Computed values

* paratellurite (TeO2), Se substitutional on O (Se_O): DFT (r2SCAN) distance from the Se atom to its nearest neighbour, O (charge +4) 1.74 Å, displacement of the Se atom from the lattice site (charge +4) 1.08 Å, distance from the Se atom to its nearest neighbour, O (charge +2) 1.84 Å, displacement of the Se atom from the lattice site (charge +2) 0.78 Å, distance from the Se atom to its nearest neighbour, Te (charge 0) 2.46 Å, displacement of the Se atom from the lattice site (charge 0) 0.46 Å
* YAG (Al5Y3O12) in Ia-3d, Se substitutional on O (Se_O): DD-RSH-CAM distance from the Se atom to its nearest neighbour, O (charge +6) 1.67 Å, displacement of the Se atom from the lattice site (charge +6) 1.22 Å, distance from the Se atom to its nearest neighbour, O (charge +4) 1.72 Å, displacement of the Se atom from the lattice site (charge +4) 1.17 Å, distance from the Se atom to its nearest neighbour, O (charge +2) 1.79 Å, displacement of the Se atom from the lattice site (charge +2) 0.73 Å